Calculated properties

Crystal  Theory  Remark  Relative energy of substitutional B, referenced to the most stable B state there [eV]  Interstitial boron energy relative to the most stable boron state there [eV]
B diffusion along the Σ3 (111)[1-10] symmetric tilt grain boundary in fcc Rh  RPBE  the same calculation in r2SCAN missed its lab check  1.17  0.00